DFT-r2SCAN run on Y2TaPd9 (P4/mmm) finished: average Bader volume of Y = 13.2 Å³, average Bader volume of Ta = 13.1 Å³, average Bader volume of Pd = 17.6 Å³